Relaxed structures from a DFT study of a Si vacancy near the interface of HfO2 on Si(001)

They can include metastable forms and reference structures, such as a clean host or a free molecule. Learned potentials proposed many of the starting structures, and made any amorphous part.

A periodic cell (H4Hf39O90Si103, charge +2), relaxed in r2SCAN:
236
Lattice="10.8885 0 0 0 10.8885 0 -0.3885 -0.5417 31.6355" pbc="T T T"
O 7.303 10.02 0.007
O 1.287 4.132 0.237
O 1.096 9.173 0.249
Si 6.071 0.264 0.385
Si 10.773 10.259 0.389
Si 2.422 2.957 0.51
Si 0.025 5.114 0.644
O 4.718 10.28 0.639
Si 2.339 8.202 0.734
Si 6.134 5.109 0.772
Si 7.71 3.263 0.898
Si 8.422 9.385 1.177
Si 1.151 1.196 1.685
Si 4.118 4.088 1.833
Si 7.097 7.071 1.912
Si 3.954 9.454 1.859
Si 1.216 6.652 1.987
Si 9.476 4.077 2.111
Si 6.819 1.49 2.15
Si 2.627 0.02 3.163
Si 10.829 2.559 3.235
Si 5.406 8.14 3.199
Si 8.099 10.732 3.223
Si 2.717 5.338 3.286
Si 5.287 2.738 3.369
Si 8.186 5.557 3.374
Si 0.116 7.901 3.582
Si 9.474 1.215 4.588
Si 3.929 1.338 4.649
Si 1.298 3.973 4.592
Si 6.726 4.121 4.63
Si 4.035 6.775 4.59
Si 6.674 9.51 4.629
Si 1.317 9.57 4.618
Si 9.439 6.807 4.843
Si 8.084 2.646 5.911
Si 10.804 -0.054 6.029
Si 5.323 -0.023 5.98
Si 2.614 2.683 6.036
Si -0.013 5.346 6.019
Si 5.359 5.436 6.016
Si 2.656 8.107 5.966
Si 8.028 8.204 6.061
Si 6.699 1.341 7.327
Si 9.425 4.008 7.309
Si 3.975 9.503 7.338
Si 1.246 1.332 7.375
Si 3.984 4.064 7.367
Si 1.295 6.761 7.362
Si 6.694 6.8 7.379
Si 9.423 9.513 7.401
Si 2.609 -0.042 8.694
Si 8.044 -0.01 8.732
Si 5.343 2.688 8.712
Si 10.773 2.691 8.715
Si 8.075 5.4 8.661
Si 5.312 8.138 8.718
Si 10.78 8.115 8.715
Si 2.632 5.409 8.754
Si 6.713 4.076 10.035
Si 3.946 1.321 10.056
Si 9.409 1.356 10.077
Si 1.234 4.043 10.092
Si 9.414 6.737 10.062
Si 3.988 6.779 10.104
Si 1.26 9.49 10.051
Si 6.656 9.503 10.077
Si -0.09 -0.015 11.389
Si 5.275 -0.031 11.434
Si 2.594 2.667 11.444
Si 8.063 2.748 11.408
Si 5.353 5.388 11.433
Si 2.603 8.141 11.428
Si 7.992 8.073 11.394
Si -0.121 5.402 11.458
Si 9.386 9.486 12.622
Si 6.617 1.433 12.683
Si 1.234 1.32 12.838
Si 3.979 4.025 12.781
Si 9.402 4.061 12.846
Si 1.279 6.758 12.781
Si 3.922 9.488 12.83
Si 6.666 6.721 12.852
Si 8.009 0.028 13.846
Si -0.172 8.143 13.991
Si 2.584 -0.031 14.233
Si -0.097 2.72 14.207
Si 5.314 2.699 14.199
Si 2.674 5.393 14.153
Si 5.245 8.073 14.172
Si 8.021 5.357 14.261
Si 6.694 9.581 15.186
Si 9.247 1.329 15.319
Si 9.491 6.765 15.44
Si 1.152 9.418 15.449
Si 3.998 1.301 15.613
Si 1.329 4.067 15.574
Si 6.621 4.029 15.694
Si 3.944 6.729 15.673
Si 10.36 -0.269 16.542
Si 8.127 8.333 16.456
Si 0.352 5.863 16.738
Si 1.995 7.617 16.682
Si 5.572 -0.039 16.796
Si 7.701 2.272 16.844
Si 2.943 2.95 16.942
Si 5.138 5.23 17.161
O 9.206 9.496 17.194
O 6.677 1.061 17.375
O 7.012 7.667 17.397
O 4.008 4.063 17.602
O 10.612 0.462 18.008
H 8.438 2.789 18.023
O 5.005 9.861 18.022
H 2.154 8.062 18.084
O -0.04 5.422 18.249
O 2.46 2.252 18.355
O 5.671 5.849 18.602
Hf 5.933 7.973 19.062
Hf 9.25 10.219 19.239
O 7.669 9.034 19.448
Hf 1.003 1.392 19.473
O 1.638 10.27 19.506
O 3.814 7.817 19.598
O 5.939 3.255 19.726
Hf 3.603 9.939 19.7
O 10.585 2.841 19.828
O 8.483 6.176 19.816
O 8.089 0.854 19.884
Hf 10.026 4.843 19.937
O 4.469 0.945 20.092
Hf 4.044 3.095 20.218
O 10.125 8.705 20.176
O 2.485 4.437 20.465
Hf 6.753 4.956 20.465
O 5.377 9.494 20.633
O 8.44 3.766 20.659
O 10.478 0.354 20.764
Hf 6.34 0.455 20.853
O 6.468 7.211 20.93
Hf 3.167 6.46 21.049
O 2.161 1.911 21.076
O 4.765 5.03 21.143
Hf 8.443 7.824 21.124
Hf 9.13 1.988 21.349
Hf 0.799 9.529 21.443
O 0.314 5.243 21.473
O 1.422 7.586 21.572
O 2.847 10.083 21.639
O 7.541 9.844 21.889
O 7.16 1.87 22.096
Hf 1.545 3.71 22.21
O 4.328 2.702 22.278
O 9.047 6.248 22.382
O 4.157 7.481 22.358
O 10.588 2.776 22.548
O 6.835 4.83 22.546
Hf 5.607 8.705 22.612
O 5.326 0.081 22.745
Hf 3.337 0.85 22.736
O 9.993 8.608 22.66
O 2.933 5.241 22.909
Hf 0.073 6.683 22.981
O 9.14 0.73 23.265
Hf 4.948 4.459 23.283
O 0.744 10.383 23.344
O 7.419 7.978 23.363
O 1.978 2.112 23.583
Hf 8.621 9.714 23.655
Hf 0.138 1.389 24.036
Hf 6.653 1.554 24.016
O 0.74 4.966 24.002
Hf 7.728 6.003 23.982
O 3.075 10.41 24.331
O 5.601 6.051 24.434
O 1.507 7.598 24.351
O 6.156 3.338 24.685
O 5.05 8.6 24.659
O 9.836 6.679 24.833
O 6.762 -0.273 24.908
O 4.668 1.401 24.924
Hf 2.533 5.83 24.916
O 3.638 4.117 25.07
O 8.505 4.484 25.108
Hf 1.473 9.474 25.178
O 8.184 1.745 25.534
O 0.193 2.816 25.457
O 8.935 9.524 25.635
Hf 4.644 10.359 25.605
Hf 10.43 4.731 25.727
O 0.649 0.351 25.781
O 7.498 6.913 25.962
Hf 5.526 7.225 26.11
Hf 4.369 2.831 26.438
O 1.306 5.523 26.477
O 3.567 6.696 26.476
Hf 7.536 3.485 26.611
Hf 9.291 7.64 26.6
O 3.006 9.314 26.564
Hf 7.84 0.113 26.705
O 5.666 4.46 26.876
O 0.221 8.628 26.949
O 6.03 9.196 26.959
O 6.367 1.835 27.169
Hf 0.353 1.841 27.262
O 2.364 2.724 27.321
O 9.611 3.339 27.255
O 4.116 0.581 27.428
O 9.808 5.901 27.496
O 9.627 0.5 27.688
Hf 2.175 6.498 28.086
O 8.621 8.682 28.297
O 5.897 6.969 28.382
Hf 2.917 9.922 28.429
O 1.249 0.136 28.471
O 7.642 4.3 28.598
Hf 10.467 9.834 28.576
O 7.115 -0.043 28.662
O 4.597 2.966 28.741
Hf 5.427 1.057 28.934
Hf 5.674 4.949 28.875
O 3.524 5.272 28.858
Hf 6.52 8.865 28.858
Hf 9.934 4.482 28.989
O 2.031 8.269 29.002
O 0.359 2.849 29.067
O 1.019 5.228 29.133
Hf 2.368 3.515 29.17
O 4.759 9.797 29.323
O 10.075 10.117 30.488
O 2.67 2.2 30.663
O 5.577 4.906 30.837
O 5.48 0.859 30.903
O 9.723 4.969 30.929
H 7.741 2.348 31.149
H 2.578 7 31.194

A periodic cell (H4Hf39O90Si103, charge +1, net moment 1 μB), relaxed in r2SCAN:
236
Lattice="10.8885 0 0 0 10.8885 0 -0.3885 -0.5417 31.6355" pbc="T T T"
O 1.293 4.143 0.214
O 1.111 9.185 0.201
Si 6.07 0.243 0.385
Si 10.769 10.247 0.399
Si 2.415 2.959 0.52
O 4.712 10.265 0.635
Si 0.04 5.136 0.65
Si 2.324 8.191 0.728
Si 6.122 5.109 0.786
Si 7.7 3.264 0.903
Si 8.433 9.373 1.178
Si 1.146 1.191 1.693
Si 4.102 4.099 1.846
Si 7.094 7.069 1.918
Si 3.938 9.446 1.859
Si 1.179 6.682 2.006
Si 6.811 1.483 2.143
Si 9.476 4.083 2.1
Si 2.607 0 3.176
Si 10.823 2.564 3.236
Si 5.399 8.139 3.199
Si 8.095 10.742 3.199
Si 2.685 5.371 3.262
Si 5.274 2.73 3.354
Si 8.189 5.56 3.385
Si 10.795 8.075 3.374
Si 9.474 1.204 4.582
Si 3.924 1.327 4.642
Si 1.298 3.983 4.586
Si 6.724 4.109 4.617
Si 4.027 6.77 4.589
Si 1.291 9.51 4.593
Si 6.682 9.509 4.617
Si 9.476 6.823 4.806
Si 8.086 2.642 5.901
Si 2.649 8.124 5.946
Si -0.073 -0.069 6.002
Si 5.325 -0.029 5.971
Si 2.611 2.682 6.022
Si -0.031 5.362 5.999
Si 5.357 5.428 6.001
Si 8.038 8.185 6.032
Si 6.702 1.334 7.318
Si 9.438 4.004 7.296
Si 1.301 6.757 7.345
Si 3.981 9.486 7.327
Si 1.248 1.319 7.358
Si 3.987 4.055 7.358
Si 6.701 6.794 7.361
Si 9.425 9.505 7.38
Si 8.081 5.393 8.646
Si 2.615 -0.05 8.678
Si 8.051 -0.021 8.718
Si 5.347 2.681 8.702
Si 10.775 2.681 8.7
Si 2.634 5.407 8.738
Si -0.104 8.108 8.697
Si 5.321 8.132 8.707
Si 3.95 1.311 10.046
Si 6.719 4.071 10.025
Si 9.419 6.732 10.05
Si 1.264 9.483 10.038
Si 9.416 1.347 10.066
Si 1.24 4.036 10.077
Si 3.994 6.771 10.093
Si 6.664 9.493 10.068
Si -0.084 -0.023 11.381
Si 5.281 -0.039 11.424
Si 2.598 2.661 11.433
Si 8.069 2.74 11.397
Si -0.116 5.396 11.446
Si 5.357 5.382 11.424
Si 2.609 8.134 11.417
Si 8 8.066 11.387
Si 9.393 9.479 12.617
Si 6.623 1.426 12.676
Si 1.239 1.315 12.829
Si 3.983 4.019 12.774
Si 9.407 4.055 12.838
Si 6.671 6.715 12.844
Si 1.284 6.752 12.773
Si 3.927 9.481 12.822
Si 8.014 0.021 13.841
Si -0.166 8.138 13.987
Si 2.679 5.387 14.148
Si 2.59 -0.035 14.227
Si -0.091 2.714 14.2
Si 5.318 2.693 14.193
Si 5.25 8.067 14.166
Si 8.026 5.352 14.254
Si 6.699 9.575 15.185
Si 9.253 1.322 15.315
Si 9.495 6.76 15.437
Si 1.157 9.415 15.446
Si 4.002 1.296 15.612
Si 1.334 4.063 15.572
Si 6.625 4.024 15.691
Si 3.949 6.723 15.671
Si 10.366 -0.272 16.542
Si 8.134 8.329 16.456
Si 0.356 5.859 16.737
Si 2 7.613 16.68
Si 5.578 -0.043 16.794
Si 7.707 2.266 16.839
Si 2.948 2.947 16.943
Si 5.143 5.226 17.162
O 9.212 9.493 17.2
O 6.684 1.055 17.377
O 7.022 7.667 17.407
O 4.014 4.057 17.612
O 10.616 0.46 18.011
H 8.441 2.783 18.021
O 5.01 9.859 18.027
H 2.154 8.056 18.084
O -0.038 5.422 18.252
O 2.462 2.254 18.36
O 5.675 5.849 18.605
Hf 5.937 7.976 19.063
Hf 9.252 10.221 19.242
Hf 1.005 1.394 19.475
O 7.67 9.038 19.456
O 1.642 10.273 19.514
O 3.816 7.82 19.606
O 5.941 3.256 19.738
Hf 3.607 9.942 19.703
O 10.585 2.843 19.831
O 8.487 6.181 19.826
O 8.091 0.855 19.892
Hf 10.029 4.846 19.94
O 4.471 0.949 20.091
Hf 4.043 3.099 20.221
O 10.125 8.71 20.185
O 2.484 4.442 20.472
Hf 6.754 4.961 20.471
O 5.378 9.499 20.639
O 8.442 3.77 20.665
O 10.48 0.357 20.767
Hf 6.34 0.462 20.858
O 6.47 7.214 20.932
O 2.161 1.915 21.081
O 4.765 5.035 21.147
Hf 3.17 6.465 21.058
Hf 8.442 7.829 21.134
Hf 9.132 1.991 21.354
O 0.312 5.248 21.479
Hf 0.802 9.534 21.451
O 1.423 7.59 21.579
O 2.852 10.087 21.644
O 7.537 9.85 21.897
O 7.164 1.873 22.103
Hf 1.546 3.717 22.219
O 4.325 2.708 22.283
O 9.047 6.255 22.392
O 4.161 7.487 22.366
O 10.589 2.781 22.552
O 6.833 4.842 22.55
Hf 5.606 8.716 22.624
O 5.324 0.09 22.749
Hf 3.335 0.853 22.746
O 9.994 8.616 22.671
O 2.934 5.248 22.917
Hf 0.073 6.687 22.992
O 9.147 0.731 23.267
Hf 4.95 4.465 23.294
O 0.756 10.392 23.346
O 7.417 7.983 23.367
O 1.979 2.12 23.59
Hf 8.617 9.72 23.665
Hf 0.139 1.393 24.044
Hf 6.651 1.559 24.025
O 0.74 4.97 24.009
Hf 7.727 6.008 23.994
O 3.079 10.417 24.342
O 5.6 6.058 24.448
O 1.509 7.603 24.357
O 6.16 3.347 24.681
O 5.05 8.608 24.671
O 9.836 6.682 24.841
O 6.76 -0.272 24.909
O 4.67 1.408 24.936
Hf 2.537 5.835 24.928
O 3.636 4.12 25.08
O 8.503 4.487 25.115
Hf 1.473 9.477 25.191
O 8.178 1.742 25.539
O 0.194 2.82 25.463
O 8.929 9.527 25.641
Hf 4.646 10.367 25.623
Hf 10.427 4.734 25.738
O 0.646 0.355 25.784
O 7.499 6.92 25.967
Hf 5.531 7.24 26.129
Hf 4.359 2.834 26.461
O 1.306 5.531 26.482
O 3.57 6.702 26.486
Hf 7.532 3.485 26.62
Hf 9.294 7.646 26.613
O 3.006 9.32 26.573
Hf 7.83 0.107 26.719
O 5.663 4.456 26.883
O 0.219 8.636 26.943
O 6.042 9.209 26.976
O 6.364 1.833 27.175
Hf 0.346 1.844 27.272
O 2.358 2.73 27.336
O 9.607 3.341 27.257
O 4.107 0.589 27.437
O 9.805 5.905 27.502
O 9.62 0.501 27.694
Hf 2.173 6.497 28.098
O 8.622 8.687 28.305
O 5.9 6.98 28.392
Hf 2.909 9.927 28.441
O 1.243 0.144 28.472
O 7.64 4.304 28.598
Hf 10.462 9.839 28.595
O 7.112 -0.039 28.677
O 4.595 2.968 28.747
Hf 5.421 1.06 28.949
Hf 5.671 4.954 28.889
O 3.522 5.272 28.867
Hf 6.523 8.874 28.903
Hf 9.926 4.484 29.004
O 2.014 8.275 28.996
O 0.349 2.849 29.073
O 1.012 5.23 29.134
Hf 2.356 3.515 29.195
O 4.751 9.792 29.32
O 10.068 10.127 30.493
O 2.666 2.192 30.666
O 5.577 4.899 30.84
O 5.462 0.842 30.903
O 9.722 4.974 30.926
H 7.703 2.362 31.14
H 2.584 6.996 31.192
O 6.905 9.457 31.601

A periodic cell (H4Hf39O90Si103), relaxed in r2SCAN:
236
Lattice="10.8885 0 0 0 10.8885 0 -0.3885 -0.5417 31.6355" pbc="T T T"
Si 6.025 0.162 0.166
O 1.385 4.117 0.182
O 1.3 9.172 0.17
Si 2.495 2.905 0.483
Si 0.039 10.177 0.464
O 4.624 10.349 0.645
Si 0.114 5.082 0.659
Si 2.445 8.113 0.718
Si 7.812 3.165 0.843
Si 6.249 5.04 0.761
Si 1.26 1.139 1.699
Si 4.224 4.004 1.81
Si 9.229 8.994 1.891
Si 4.02 9.398 1.855
Si 6.96 1.282 1.964
Si 1.283 6.608 2.002
Si 7.262 6.971 1.976
Si 9.563 3.982 2.095
Si 0.032 2.491 3.245
Si 5.423 2.552 3.237
Si 2.801 5.294 3.224
Si 5.533 8.1 3.169
Si 8.236 10.697 3.243
Si 2.668 10.794 3.199
Si 10.806 7.977 3.325
Si 8.274 5.419 3.426
Si 4.125 6.722 4.547
Si 4.03 1.246 4.604
Si 9.557 1.174 4.628
Si 1.402 3.924 4.571
Si 6.78 3.973 4.588
Si 1.315 9.419 4.579
Si 6.791 9.454 4.621
Si 9.572 6.701 4.824
Si 8.153 2.585 5.926
Si 2.712 8.053 5.91
Si 5.406 -0.1 5.964
Si 2.712 2.607 5.989
Si 0.065 5.274 6.013
Si 5.428 5.346 5.956
Si 8.129 8.1 6.022
Si -0.007 10.747 6.012
Si 1.33 1.257 7.338
Si 6.768 1.266 7.325
Si 9.509 3.945 7.307
Si 4.056 3.997 7.341
Si 1.38 6.695 7.341
Si 6.766 6.716 7.333
Si 4.038 9.418 7.301
Si 9.487 9.436 7.384
Si 8.144 5.339 8.642
Si 2.683 -0.111 8.665
Si 8.11 -0.088 8.721
Si -0.044 2.612 8.692
Si 5.41 2.627 8.694
Si 2.702 5.345 8.731
Si -0.035 8.046 8.692
Si 5.378 8.062 8.679
Si 4.002 1.262 10.036
Si 6.773 4.022 10.019
Si 9.471 6.685 10.045
Si 1.319 9.436 10.03
Si 9.472 1.292 10.061
Si 1.292 3.984 10.07
Si 4.049 6.719 10.085
Si 6.706 9.433 10.056
Si -0.035 -0.073 11.377
Si 5.325 -0.088 11.416
Si 2.646 2.612 11.426
Si 8.118 2.691 11.39
Si -0.071 5.348 11.44
Si 5.407 5.336 11.419
Si 8.046 8.018 11.38
Si 2.658 8.088 11.409
Si 9.427 9.442 12.611
Si 6.66 1.387 12.669
Si 1.278 1.276 12.824
Si 4.019 3.982 12.765
Si 9.442 4.018 12.834
Si 1.317 6.721 12.767
Si 6.709 6.676 12.84
Si 3.963 9.445 12.819
Si 8.044 -0.018 13.836
Si -0.136 8.109 13.988
Si 2.706 5.354 14.134
Si 2.622 -0.07 14.228
Si -0.059 2.677 14.191
Si 5.351 2.664 14.188
Si 5.285 8.034 14.161
Si 8.057 5.319 14.254
Si 6.715 9.553 15.188
Si 9.275 1.295 15.304
Si 9.506 6.747 15.438
Si 1.173 9.397 15.454
Si 4.018 1.286 15.609
Si 1.346 4.047 15.559
Si 6.64 4.008 15.694
Si 3.965 6.698 15.655
Si 8.143 8.316 16.473
Si 10.376 10.601 16.555
Si 0.363 5.842 16.73
Si 2.016 7.585 16.67
Si 5.585 -0.051 16.789
Si 7.728 2.249 16.825
Si 2.947 2.939 16.935
Si 5.144 5.218 17.165
O 9.223 9.479 17.21
O 6.707 1.036 17.364
O 7.027 7.665 17.423
O 4.013 4.048 17.601
O 10.597 0.473 18.011
H 8.467 2.76 18.005
O 4.997 9.868 18.019
H 2.178 8.014 18.076
O -0.049 5.427 18.244
O 2.414 2.263 18.335
O 5.648 5.869 18.601
Hf 5.908 8.008 19.065
Hf 9.218 10.259 19.248
Hf 0.973 1.434 19.487
O 7.635 9.081 19.45
O 1.609 10.306 19.521
O 3.785 7.862 19.608
Hf 3.578 9.99 19.716
O 10.544 2.878 19.821
O 5.912 3.3 19.765
O 8.47 6.225 19.839
O 8.059 0.9 19.889
Hf 10 4.886 19.941
O 4.442 0.999 20.059
O 10.085 8.755 20.204
Hf 4.014 3.153 20.254
O 2.442 4.49 20.478
Hf 6.724 5.01 20.497
O 5.348 9.544 20.635
O 8.412 3.819 20.677
O 10.443 0.4 20.767
Hf 6.302 0.514 20.852
O 6.438 7.248 20.919
O 2.126 1.966 21.087
Hf 3.128 6.517 21.069
O 4.723 5.086 21.154
Hf 8.399 7.881 21.155
Hf 9.093 2.034 21.358
O 0.263 5.306 21.486
Hf 0.767 9.584 21.465
O 1.382 7.642 21.596
O 2.823 10.144 21.65
O 7.497 9.903 21.891
O 7.123 1.922 22.1
Hf 1.504 3.781 22.235
O 4.281 2.77 22.296
O 8.991 6.316 22.419
O 4.135 7.541 22.357
O 10.548 2.839 22.543
O 6.786 4.909 22.57
Hf 5.554 8.794 22.645
O 5.271 0.149 22.724
O 9.946 8.677 22.691
Hf 3.287 0.915 22.777
O 2.881 5.318 22.927
Hf 0.016 6.743 23.014
O 9.107 0.794 23.266
Hf 4.902 4.542 23.326
O 0.71 10.467 23.337
O 7.36 8.047 23.37
O 1.926 2.194 23.603
Hf 8.557 9.79 23.678
Hf 6.588 1.625 24.022
O 0.682 5.029 24.023
Hf 7.661 6.08 24.029
Hf 0.085 1.463 24.052
O 3.001 -0.407 24.344
O 1.443 7.666 24.373
O 5.541 6.131 24.476
O 6.108 3.415 24.676
O 4.961 8.681 24.657
O 6.704 -0.224 24.863
O 4.601 1.471 24.883
O 9.773 6.744 24.867
Hf 2.487 5.898 24.954
O 3.57 4.179 25.086
O 8.432 4.555 25.148
Hf 1.4 9.544 25.19
O 0.108 2.88 25.469
O 8.091 1.782 25.554
O 8.863 9.577 25.645
Hf 4.58 10.443 25.63
O 0.559 0.413 25.789
Hf 10.361 4.799 25.763
O 7.426 7.006 25.983
Hf 5.471 7.372 26.17
Hf 4.264 2.867 26.48
O 1.241 5.61 26.492
O 3.522 6.751 26.51
O 2.925 9.367 26.547
Hf 7.449 3.522 26.631
Hf 9.223 7.711 26.646
Hf 7.711 0.123 26.733
O 5.59 4.484 26.903
O 0.125 8.724 27.009
O 5.938 9.336 26.956
O 6.236 1.875 27.142
Hf 0.236 1.894 27.293
O 2.241 2.818 27.345
O 9.538 3.398 27.27
O 3.949 0.714 27.362
O 9.734 5.965 27.524
O 9.496 0.565 27.724
Hf 2.127 6.541 28.128
O 8.515 8.774 28.306
O 5.811 7.061 28.398
Hf 2.772 10.002 28.401
O 1.1 0.215 28.495
O 7.577 4.362 28.597
Hf 10.329 9.904 28.646
O 6.995 0.053 28.677
O 4.484 3.031 28.731
Hf 5.279 1.11 28.943
Hf 5.6 5.036 28.885
O 3.457 5.32 28.928
Hf 9.85 4.527 29.024
O 1.988 8.313 29.003
Hf 6.444 8.969 29.041
O 0.257 2.889 29.1
O 0.939 5.272 29.134
Hf 2.277 3.548 29.215
O 4.577 9.96 29.234
O 2.643 2.12 30.593
O 10.054 10.028 30.593
O 5.628 4.889 30.84
O 5.358 0.955 30.907
O 9.742 4.941 30.975
O 6.508 9.364 30.997
H 7.849 2.323 31.075
H 2.708 6.908 31.189

A periodic cell (H4Hf39O90Si103, charge +2), relaxed in r2SCAN:
236
Lattice="10.8885 0 0 0 10.8885 0 -0.3885 -0.5417 31.6355" pbc="T T T"
Si 6.003 0.118 0.119
O 1.425 9.259 0.201
Si 0.614 10.624 0.248
O 1.32 4.107 0.268
Si 2.545 3.032 0.494
O 4.621 10.278 0.639
Si 6.212 4.979 0.731
Si 0.043 5.084 0.652
Si 7.782 3.119 0.839
Si 2.487 8.089 0.755
Si 1.446 1.295 1.827
Si 6.866 1.258 1.944
Si 4.218 4.058 1.86
Si 4.045 9.371 1.889
Si 1.218 6.611 1.98
Si 9.501 3.981 2.1
Si 7.084 6.827 2.102
Si 8.773 8.65 2.314
Si 2.741 5.317 3.245
Si -0.024 2.513 3.275
Si 5.376 2.539 3.257
Si 10.772 7.969 3.329
Si 5.447 8.05 3.269
Si 8.143 10.721 3.267
Si 2.705 10.757 3.257
Si 8.206 5.331 3.508
Si 9.529 1.141 4.646
Si 1.379 3.916 4.598
Si 4.042 6.695 4.624
Si 1.268 9.419 4.602
Si 4.023 1.239 4.658
Si 6.72 3.909 4.654
Si 6.754 9.398 4.688
Si 9.513 6.666 4.86
Si 5.388 -0.104 6.02
Si 8.118 2.544 5.966
Si 2.686 2.599 6.021
Si 0.05 5.264 6.041
Si 5.383 5.318 6
Si 2.649 8.042 5.957
Si -0.038 10.737 6.046
Si 8.112 8.078 6.082
Si 9.476 3.931 7.324
Si 4.006 9.4 7.329
Si 6.756 1.238 7.382
Si 1.305 1.25 7.364
Si 4.024 3.976 7.386
Si 1.341 6.684 7.39
Si 6.73 6.689 7.368
Si 9.469 9.424 7.426
Si 2.663 -0.114 8.69
Si -0.065 2.61 8.712
Si 5.388 2.611 8.731
Si 8.12 5.322 8.669
Si -0.063 8.034 8.736
Si 5.35 8.048 8.706
Si 8.094 -0.111 8.769
Si 2.676 5.333 8.767
Si 6.757 4.006 10.046
Si 3.985 1.247 10.066
Si 9.458 1.284 10.085
Si 1.271 3.972 10.099
Si 4.03 6.705 10.112
Si 9.446 6.668 10.075
Si 1.308 9.422 10.055
Si 6.684 9.412 10.086
Si -0.039 -0.076 11.394
Si 5.311 -0.102 11.439
Si 2.631 2.603 11.449
Si 8.108 2.682 11.413
Si 5.395 5.326 11.44
Si 8.025 8.001 11.406
Si 2.648 8.079 11.432
Si -0.087 5.337 11.464
Si 9.418 9.431 12.617
Si 6.649 1.376 12.682
Si 1.271 1.266 12.846
Si 4.01 3.972 12.782
Si 1.308 6.708 12.782
Si 3.954 9.432 12.84
Si 9.433 4.006 12.855
Si 6.697 6.662 12.865
Si 8.042 -0.024 13.842
Si -0.14 8.103 13.994
Si 2.702 5.347 14.149
Si 2.619 -0.077 14.242
Si -0.063 2.67 14.208
Si 5.348 2.656 14.2
Si 5.279 8.025 14.179
Si 8.051 5.308 14.27
Si 6.717 9.545 15.19
Si 9.27 1.288 15.31
Si 9.506 6.737 15.441
Si 1.173 9.386 15.458
Si 4.02 1.277 15.615
Si 1.347 4.037 15.569
Si 6.64 3.997 15.705
Si 3.963 6.691 15.67
Si 8.148 8.309 16.473
Si 10.379 10.593 16.551
Si 0.365 5.836 16.73
Si 2.014 7.579 16.679
Si 5.591 -0.058 16.791
Si 7.729 2.241 16.838
Si 2.955 2.932 16.939
Si 5.15 5.212 17.171
O 9.228 9.471 17.204
O 6.708 1.028 17.371
O 7.028 7.654 17.413
O 4.019 4.042 17.608
O 10.606 0.468 18.003
H 8.474 2.754 18.012
O 5.005 9.856 18.013
H 2.168 8.009 18.085
O -0.043 5.42 18.242
O 2.439 2.252 18.34
O 5.659 5.862 18.603
Hf 5.921 8 19.06
Hf 9.231 10.249 19.24
O 7.65 9.068 19.441
Hf 0.983 1.424 19.476
O 1.621 10.295 19.505
O 3.8 7.854 19.597
O 5.929 3.292 19.742
Hf 3.589 9.979 19.701
O 10.561 2.872 19.815
O 8.476 6.216 19.828
O 8.075 0.892 19.88
Hf 10.011 4.878 19.937
O 4.454 0.989 20.064
Hf 4.03 3.143 20.224
O 10.103 8.742 20.188
O 2.463 4.482 20.461
Hf 6.738 4.998 20.48
O 5.365 9.536 20.622
O 8.425 3.809 20.666
O 10.459 0.39 20.759
Hf 6.319 0.504 20.841
O 6.452 7.248 20.926
O 2.144 1.957 21.073
O 4.743 5.078 21.143
Hf 3.143 6.506 21.051
Hf 8.42 7.869 21.138
Hf 9.11 2.026 21.344
Hf 0.784 9.572 21.44
O 0.286 5.295 21.476
O 1.398 7.631 21.579
O 2.836 10.132 21.633
O 7.523 9.89 21.881
O 7.141 1.918 22.085
Hf 1.525 3.767 22.213
O 4.307 2.763 22.277
O 9.015 6.301 22.406
O 4.141 7.528 22.35
O 10.568 2.83 22.532
O 6.807 4.888 22.56
Hf 5.578 8.766 22.61
O 5.299 0.135 22.717
Hf 3.315 0.912 22.736
O 9.968 8.664 22.676
O 2.901 5.303 22.911
Hf 0.041 6.735 22.991
O 9.12 0.787 23.262
Hf 4.917 4.532 23.298
O 0.725 10.453 23.323
O 7.385 8.035 23.369
O 1.953 2.178 23.584
Hf 8.582 9.775 23.661
Hf 0.11 1.454 24.029
Hf 6.619 1.62 24.003
O 0.708 5.026 24.013
Hf 7.681 6.065 24.004
O 3.037 -0.415 24.312
O 1.473 7.656 24.354
O 5.564 6.121 24.458
O 5 8.668 24.639
O 6.124 3.403 24.69
O 6.728 -0.22 24.86
O 4.63 1.463 24.866
Hf 2.51 5.893 24.929
O 9.803 6.743 24.859
O 3.599 4.176 25.066
O 8.464 4.549 25.131
Hf 1.44 9.544 25.136
O 0.133 2.874 25.448
O 8.123 1.783 25.545
O 8.873 9.563 25.644
Hf 4.619 10.43 25.59
Hf 10.394 4.796 25.735
O 0.604 0.407 25.774
O 7.449 6.979 25.984
Hf 5.492 7.357 26.139
Hf 4.315 2.866 26.428
O 1.272 5.599 26.483
O 3.548 6.745 26.496
O 2.964 9.344 26.51
Hf 7.484 3.521 26.609
Hf 9.234 7.693 26.62
Hf 7.739 0.129 26.71
O 5.622 4.49 26.894
O 5.977 9.323 26.949
O 0.153 8.723 26.984
O 6.274 1.875 27.137
O 3.996 0.693 27.346
Hf 0.286 1.895 27.257
O 2.285 2.805 27.297
O 9.571 3.391 27.26
O 9.772 5.96 27.513
O 9.55 0.549 27.687
Hf 2.151 6.551 28.1
O 8.582 8.762 28.337
Hf 2.826 9.984 28.35
O 5.852 7.052 28.397
O 1.164 0.21 28.475
O 7.607 4.358 28.594
Hf 10.391 9.892 28.558
O 7.036 0.047 28.669
O 4.511 3.02 28.719
Hf 5.314 1.101 28.908
Hf 5.641 5.035 28.857
O 3.491 5.332 28.898
Hf 9.892 4.521 28.99
O 1.994 8.32 29.001
Hf 6.484 8.955 29.01
O 0.314 2.891 29.075
Hf 2.333 3.562 29.145
O 0.982 5.273 29.137
O 4.612 9.94 29.23
O 2.664 2.212 30.626
O 10.228 10.212 30.589
O 5.609 4.881 30.841
O 5.337 0.928 30.897
O 9.709 4.927 30.957
O 6.531 9.336 30.997
H 7.838 2.275 31.082
H 2.709 6.869 31.217
